First-principles data

| crystal | method | remark | result |
|---|---|---|---|
| single Co atom adsorbed on the Rh(111) surface at a biaxial tensile strain of 1.5% | r2SCAN+rVV10 | not checked against measurements; the slab's magnetism may be an artefact | lowest hopping diffusion barrier 0.144 eV |
| single Ti atom adsorbed on the Ag(111) surface at a biaxial tensile strain of 1.5% | RPBE | not checked against measurements | lowest hopping diffusion barrier 0.016 eV |
| a single W adatom on Nb(110) | RPBE | the same calculation in r2SCAN+rVV10 missed its lab check on barriers | lowest hopping diffusion barrier 0.523 eV |
| a single Co adatom on Ta(110) with Mg in a quarter of its top layer | RPBE | not checked against measurements; functionals disagree on its spin; the added element's arrangement is assumed | lowest hopping diffusion barrier 1.420 eV; E_a for exchange with a surface atom 1.097 eV |
| W on 1L 1T-HfSe2 (one adsorbed atom) | r2SCAN+rVV10 | this method missed its lab check on barriers | lowest hopping diffusion barrier 1.044 eV |
| Ge on 1L 1T-SnS2 (one adsorbed atom) | DFT-PBEsol | the same calculation in r2SCAN+rVV10 missed its lab check on barriers | lowest hopping diffusion barrier 0.397 eV |
| Ga adatom on Au(100) | DFT-PBEsol | the same calculation in r2SCAN+rVV10 missed its lab check on barriers | lowest hopping diffusion barrier 0.637 eV |
| individual palladium atom on a bare (0001)-oriented alpha-Al2O3 substrate | rev-vdW-DF2 | the same calculation in r2SCAN+rVV10 missed its lab check on barriers | lowest hopping diffusion barrier 0.250 eV |
| a single Co adatom on two layers of pseudomorphic Re on Ru(0001) | r2SCAN+rVV10 | not checked against measurements; the added element's arrangement is assumed | lowest hopping diffusion barrier 0.161 eV |
| isolated Ir adatom on single-layer hexagonal BN | HSE06//r2SCAN+rVV10 | the same calculation in r2SCAN+rVV10 missed its lab check on barriers; functionals disagree on its spin | lowest hopping diffusion barrier 0.083 eV |
| B adatom on Pt(111) | RPBE | the same calculation in r2SCAN+rVV10 missed its lab check on barriers | lowest hopping diffusion barrier 0.495 eV |
| Ag adatom on Al(110) | DFT-PBEsol | the same calculation in r2SCAN+rVV10 missed its lab check on barriers | lowest hopping diffusion barrier 0.499 eV; second-lowest directional hopping barrier for surface diffusion 0.971 eV; E_a for exchange with a surface atom 0.375 eV |
| isolated Re atom on Cl–Si(111) with one Cl bonded to every outermost Si atom | DFT-PBEsol | the same calculation in r2SCAN+rVV10 missed its lab check on barriers; it has partly or wholly broken a bond of the surface | lowest hopping diffusion barrier 1.306 eV |
| a single Co adatom on Cu(100) with a quarter monolayer of O | DFT-PBEsol | not checked against measurements; the search for paths was incomplete; a saddle lies slightly off the traced path; the added element's arrangement is assumed | lowest hopping diffusion barrier 1.377 eV |
| Ge on 1L 1T-ZrS2 (one adsorbed atom) | rev-vdW-DF2 | the same calculation in r2SCAN+rVV10 missed its lab check on barriers | lowest hopping diffusion barrier 0.503 eV |
| single Ta atom adsorbed on the Ir(111) surface at a biaxial tensile strain of 1.5% | RPBE | not checked against measurements | lowest hopping diffusion barrier 0.564 eV |